crystal & space group & system & method & remark & result \\
\hline
RuW2NbO8 & Cmmm & at 3 GPa & GGA-PBE & doubtful & DOS within ~0.4 eV of E_F 0.332 states/eV per atom \\
orthorhombic HfRu₂IrO₈ & Pmmm, No. 47 & - & r²SCAN & - & DOS within ~0.4 eV of E_F 0.516 states/eV per atom \\
trigonal GeSi₇C₇Sn & P3m1, No. 156 & -0.5% [0001] uniaxial strain & GGA-PBEsol & - & DOS within ~0.4 eV of E_F 0.134 states/eV per atom; strain energy 0.386 meV/atom; uniaxial normal stress (compression negative) -2.035 GPa \\
cubic FeNi₂O₄ & Fd3̄m, No. 227 & biaxially strained by +1.6% in the (001) plane & GGA-PBEsol & doubtful & DOS within ~0.4 eV of E_F 0.820 states/eV per atom \\
HfZr2TiSe8 & P2/m & +1% biaxial strain in the (100) plane, other dimensions held & GFN1-xTB (tight binding) & - & DOS within ~0.4 eV of E_F 0.778 states/eV per atom \\
trigonal NbTa₂ReSe₈ & P3m1, No. 156 & - & optB88-vdW & - & DOS within ~0.4 eV of E_F 0.685 states/eV per atom \\
orthorhombic Mo₃ReS₈ & Pmm2, No. 25 & (010) in-plane biaxial strain of -3%, no out-of-plane cell relaxation & PBE+D3(BJ) & - & DOS within ~0.4 eV of E_F 0.221 states/eV per atom; strain energy 24.91 meV/atom; mean in-plane stress (negative in compression) -8.318 GPa \\
monoclinic Hf₆CoNi₃Si₆ & Cm, No. 8 & biaxially strained by +1.5% in the (001) plane & SCAN & - & DOS within ~0.4 eV of E_F 0.489 states/eV per atom \\
WSi3C4 & P3m1 & +2.25% biaxial strain in the (0001) plane & r²SCAN & - & DOS within ~0.4 eV of E_F 0.176 states/eV per atom; mean in-plane stress (negative in compression) 10.98 GPa \\
trigonal SnSi₁₁ & P3m1, No. 156 & biaxially strained by -1.5% in the (0001) plane & r²SCAN & - & DOS within ~0.4 eV of E_F 0.065 states/eV per atom; strain energy 6.703 meV/atom; mean in-plane stress (negative in compression) -3.459 GPa \\
NbWAl10 & P312 & -0.75% biaxial strain in the (0001) plane & WC & doubtful & DOS within ~0.4 eV of E_F 0.306 states/eV per atom \\
hexagonal Mo₂Ni₃P & P6₃/mmc, No. 194 & biaxially strained by -1.5% in the (101̄0) plane & GGA-PBEsol & - & DOS within ~0.4 eV of E_F 0.823 states/eV per atom; strain energy 9.356 meV/atom; mean in-plane stress (negative in compression) -8.229 GPa \\
tetragonal Ta₄BC & P4/mcc, No. 124 & - & GGA-PBEsol & - & DOS within ~0.4 eV of E_F 0.433 states/eV per atom; total-energy difference E − E(ordered I422) -14.25 meV/atom \\
trigonal Ga₅SbN₄As₂ & P3m1, No. 156 & - & LDA & - & DOS within ~0.4 eV of E_F 0.155 states/eV per atom \\
monoclinic RuPtAg₂Al₈ & C2, No. 5 & - & revPBE & - & DOS within ~0.4 eV of E_F 0.428 states/eV per atom \\
cubic Co₃N₄ & Fd3̄m, No. 227 & - & GGA-PBEsol & - & DOS within ~0.4 eV of E_F 0.772 states/eV per atom \\